hexagonal HoNiCu$_{4}$ (10$\bar{1}$0) (space group P$\bar{6}$m2) (spin-unpolarized) was studied in DFT-PBEsol, where its surface energy γ equals 1.64 J m-2. tetragonal thallium gallium telluride (100) (space group I4/mcm) was studied in r2SCAN+rVV10, where its surface energy γ equals 0.32 J m-2. rhombohedral HgZnTeSe (01$\bar{1}$8) (space group R3m) was studied in r2SCAN+rVV10, where its surface energy γ equals 0.39 J m-2. Within DFT-r2SCAN, hexagonal ZrRh$_{6}$Ge$_{4}$ (11$\bar{2}$1) (space group P$\bar{6}$m2) is found to have a surface energy γ of 1.74 J m-2. monoclinic Sr$_{2}$GdRuO$_{6}$ (11$\bar{3}$) (space group P2$_{1}$/c) was studied in DFT-r2SCAN, where its surface energy γ equals 1.20 J m-2. monoclinic Bi$_{5}$S$_{7}$ (10$\bar{1}$) (space group C2/m) was studied in r2SCAN+rVV10 (remark: perhaps lowered by a distortion), where its surface energy γ equals 0.40 J m-2. rhombohedral Zr$_{3}$TaFe$_{8}$ (10$\bar{1}$4) (space group R3m) was studied in DFT-r2SCAN, where its surface energy γ equals 2.54 J m-2. Within r2SCAN+rVV10, hexagonal Rb$_{2}$Te$_{2}$ (10$\bar{1}$1) (space group P$\bar{6}$2m) is found to have a surface energy γ of 0.26 J m-2. tetragonal Sc$_{4}$Zn (110) (space group I4/mmm) was studied in DFT-PBEsol, where its surface energy γ equals 1.27 J m-2. Within r2SCAN+U, hexagonal Ba$_{3}$Fe$_{2}$WO$_{9}$ (10$\bar{1}$0) (space group P6$_{3}$mc) is found to have a surface energy γ of 0.96 J m-2. hexagonal ScRhGe (21$\bar{3}$1) (space group P$\bar{6}$2m) was studied in DFT-r2SCAN, where its surface energy γ equals 1.80 J m-2. Within DFT-r2SCAN, the (111) surface of orthorhombic Pr$_{2}$O$_{2}$(CO$_{3}$) (space group Fmm2) is found to have a surface energy γ of 0.91 J m-2. Within r2SCAN+U, the (001) surface of MnTeO3 (space group Pnma) is found to have a surface energy γ of 0.29 J m-2. Within DFT-r2SCAN, β-hafnium (310) (remark: perhaps lowered by a distortion) is found to have a surface energy γ of 1.73 J m-2. The (111) surface of TiMoB2 (space group Amm2) was studied in DFT-r2SCAN, where its surface energy γ equals 3.21 J m-2. Within DFT-r2SCAN, rhombohedral Nb$_{3}$Mo$_{3}$AlSn (12$\bar{3}$2) (space group R3) is found to have a surface energy γ of 2.47 J m-2.